Calculated properties

According to GGA-PBEsol, Si2CGe (Pmm2, orthorhombic) has a calculated band gap of 0.00 eV. At the HSEsol level, MgHgTe2 (P3m1) shows a calculated band gap of 0.90 eV. At the N12-SX level, AuCaSrSb (F-43m, cubic) shows a calculated band gap of 0.57 eV. According to r²SCAN, Sn2PdCo (P-3m1, trigonal) has a calculated band gap of 0.00 eV. According to HSE03, Ni2B (I4/mcm, tetragonal) (+1% (001) biaxial strain) has a calculated band gap of 0.00 eV. In experiments on unstrained Ni2B (I4/mcm), the band gap is 0 eV (metallic, no gap). At the GGA-PBEsol level, zinc-blende BP (F-43m) shows a calculated band gap of 1.11 eV. In experiments on BP (F-43m), the band gap is 2.1 eV (indirect). According to PBEsol+D3(BJ), CdBeGe2As4 (I-42m, tetragonal) has a calculated band gap of 0.00 eV. At the PBEsol+D3(BJ) level, Al2InP3 (I-4m2, tetragonal) (at 6 GPa) shows a calculated band gap of 1.31 eV. According to GGA-PBEsol, Al3NiCuIrZr3 (P-6, hexagonal) has a calculated band gap of 0.00 eV. According to HSE, Ag3Sc2Mg2 (R-3m, rhombohedral) (using the Mg2Sc2Pt3 cell parameters) has a calculated band gap of 0.00 eV. According to HSE06+D3(BJ), MoSnS3Te (P3m1, trigonal) (at 4 GPa) has a calculated band gap of 0.00 eV. According to HSE12s, InRuMg2 (P63/mmc, hexagonal) has a calculated band gap of 0.00 eV. At the r²SCAN level, Al3Cu (Pm-3n, cubic) shows a calculated band gap of 0.00 eV. At the HSE level, GaIn2Cd3P3Se3 (Cm, monoclinic) (at 2 GPa) shows a calculated band gap of 1.57 eV. At the PBE0 level, CdCu2GeTe2Se2 (C2, monoclinic) shows a calculated band gap of 1.45 eV. At the PBE0-1/3 level, ZnSr3O4 (Cmmm, orthorhombic) shows a calculated band gap of 4.94 eV.